DFT results

Formula	Symmetry	System	Functional	Remark	Result
rhombohedral Mo2Nb2O11	No. 166	two-dimensional (2D) nanosheet, 1 layer thick	r2SCAN+D3(BJ)	-	EA 6.30 eV
trigonal Fe6BSi2	No. 157	neutral antisite B on the Si sublattice, 27 atoms per supercell	r2SCAN meta-GGA	-	average outward relaxation of the first-neighbor shell around the defect -0.123 Å; greatest distance moved by any host atom 0.173 Å
M'-TaLuO4	No. 13	Cr substituting for Lu, 1 in every 4 substituted	BEEF-vdW	-	net μ_spin per cell 3 μ_B; maximum atom-resolved spin moment 2.799 μ_B
trigonal InIr2O6	No. 162	-	DFT (PBEsol)	doubtful	minimum optical phonon frequency ω_min at the Γ point (imaginary modes negative) 75.03 cm⁻¹
Ir5CoAl4	P4/mmm	(110) surface, 8.4 Å film	HISS	-	calculated band gap 0.00 eV
orthorhombic Sc2YN3(100) surface	No. 59	film thickness 9.7 Å	HISS	-	VBM depth below vacuum 3.73 eV
rhombohedral PtN2O2	No. 166	-	r2SCAN+rVV10	-	unit-cell edge length a 3.134 Å
tetragonal AgAuPd6	No. 123	Pt substituting for Pd (next to 4 Ag and 8 Pd), 1 in every 24 substituted	HSE06 hybrid DFT	-	substitutional energy 0.07 eV